## bare Cu(100), N atom (in N2; bonded to N) of reacted N2O (split into N2 (on Cu) and O (on Cu)), coverage 0.99 per nm²
r2SCAN on r2SCAN+rVV10 geometries results
remark: other products may be lower
ground-state Bader charge of N: 0.23 e
final-state partial charge on N from Bader analysis, including the charge of the core hole: -0.63 e
screening electrons gained by the adsorbate with the core hole (Bader count, which overstates charge transfer): 1.06